Computed values

compound  symmetry  system  method  result
PtIrTiMg (100)  I-4m2  film thickness 6.2 Å  HSE06 hybrid DFT  density of states within about 0.2 eV of the Fermi level 0.522 states/eV per atom
V2In  I4/mmm  (110) surface, 4.5 Å film  DFT (PBEsol)  density of states within about 0.2 eV of the Fermi level 1.231 states/eV per atom
Sr3Mg2Al4  C2/m  (010) surface, 9.6 Å film  BEEF-vdW  density of states within about 0.2 eV of the Fermi level 0.627 states/eV per atom
Zn3PtSc3Si2  P-62m  -  DFT-LDA  density of states within about 0.2 eV of the Fermi level 0.418 states/eV per atom
Ce2S3  -  (001) film, about 8 Å thick  PBEsol+SOC  density of states within about 0.2 eV of the Fermi level 2.954 states/eV per atom; largest spin moment on one atom 0.857 μB; largest orbital moment on one atom, in size 0.780 μB
Hf4FeSi  P4/mcc  (101) surface, 8.2 Å film  r2SCAN+rVV10  density of states within about 0.2 eV of the Fermi level 0.965 states/eV per atom
WNb2HfN4 (11-20)  P-6m2  film thickness 5.9 Å  r2SCAN+SOC  density of states within about 0.2 eV of the Fermi level 0.523 states/eV per atom
Al6Cu5Ni (010)  Cmmm  film thickness 6.2 Å  HSE06 hybrid DFT  density of states within about 0.2 eV of the Fermi level 0.246 states/eV per atom